First-principles data

benzaldehyde adsorbed on amorphous HfO2 with 6.7 OH per nm² (coverage 0.84 per nm², intact) was studied in r2SCAN+rVV10 (remark: one small patch, and a learned potential made the glass), where its d_min(O_ads-Hf_surf) equals 2.36 Å, its largest C-O bond length change upon adsorption equals 0.021 Å, its largest-magnitude change in C-C bond length on adsorption (signed) equals -0.019 Å and its largest C-H bond length change upon adsorption equals -0.015 Å.